Computed values

| formula | space group | measured | method | remark | formation enthalpy [eV per atom] |
|---|---|---|---|---|---|
| Pd4Au2Cu5 | C2/m, No. 12 | - | GGA-PBEsol | - | -0.1 |
| MoIr4Rh2Ga | P4/mmm, No. 123 | - | r²SCAN+D3(BJ) | - | -0.3 |
| Nb2MoSi2 | P4/mbm | - | r²SCAN | - | -0.6 |
| A15 Ta3Pt | - | - | r²SCAN | - | -0.5 |
| NbW2S4Te2 | Cm | - | rVV10 | - | -0.7 |
| InGa3Al4As8 | C2, No. 5 | - | LDA | doubtful: it includes the strain energy of another functional's geometry | -0.4 |
| Cu2Al2TeSeS2 | P1, No. 1 | - | GGA-PBEsol | - | -0.6 |
| Mg5La4Y | P4/mmm | - | r²SCAN | - | -0.1 |
| Nb2Ta3Al | R-3m | - | GGA-PBEsol | - | 0.1 |
| LaYO3 (lanthanum yttrium oxide) | Pmn2_1, No. 31 | - | HSE | - | -3.6 |
| LaB4C4 | P-6m2, No. 187 | - | HSE | - | -0.1 |
| Ni3Si4 | C2/m, No. 12 | - | PET-OMat-S (machine-learned potential) | - | -0.4 |
| V6Co5Ir | Immm, No. 71 | - | PET-OMat-S (machine-learned potential) | - | -0.1 |
| Ni2SeS3 | P-3m1, No. 164 | - | LDA | doubtful: it includes the strain energy of another functional's geometry | -0.4 |
| HfCu2Si2 | I4/mmm, No. 139 | - | LDA | doubtful: it includes the strain energy of another functional's geometry | -0.4 |
| MgPd6Ag5 | Cmmm, No. 65 | - | HSE | doubtful: it includes the strain energy of another functional's geometry | -0.3 |
| Au2Zn2In | I4/mmm | - | GGA-PBEsol | - | -0.2 |
| Bi5SbTe9 | Cm, No. 8 | - | MACE-MPA-0+D3(BJ) (machine-learned potential) | - | -0.2 |
| NbS2 (niobium disulfide) | R-3m, No. 166 | NbS2 (phase not stated): formation enthalpy = -356 kJ/mol (298.15 K) | PET-OMat-S (machine-learned potential) | doubtful: it includes the strain energy of another functional's geometry | -1.0 |
| RuCo2Rh3Al6 | Pmm2, No. 25 | - | SCAN | doubtful: it includes the strain energy of another functional's geometry | -1.0 |
| Mg5Zn | P-6m2, No. 187 | - | r²SCAN+D3(BJ) | doubtful: it includes the strain energy of another functional's geometry | 0.0 |
| GeO | Pca21 | GeO (phase not stated): formation enthalpy = -255.4 kJ/mol (298 K) | rev-vdW-DF2 | - | -1.3 |
| Hf4PtSe6Te4 | P3m1 | - | BEEF-vdW | doubtful: it includes the strain energy of another functional's geometry | -0.9 |
| SrLu2F8 | C2/m, No. 12 | - | HSE | - | -4.2 |